Q: What does DFT (PBEsol) give for a neutral C-on-Al antisite defect in trigonal Ta5WAl2C4 (tantalum tungsten aluminum carbide) (P-3m1) (pure-element reservoirs, 48-atom supercell)?
A: The defect formation enthalpy ΔH_f is 4.10 eV.

Task: estimate the HSE06 hybrid DFT result for a neutral Na monovacancy (site 1 of 2) in monoclinic Na3BS3 (C2/c) (pure-element reservoirs, 28-atom supercell) (remark: doubtful: it includes the strain energy of another functional's geometry).
Answer: defect formation enthalpy ΔH_f 3.29 eV